With r2SCAN+rVV10, we obtain for the tetragonal BiOF (001)/rhombohedral NaHF2 (01-12) interface an interface separation energy of 0.34 J m-2, a shortest distance across the interface of 2.31 angstrom and an interfacial dipole energy of 0.04 eV.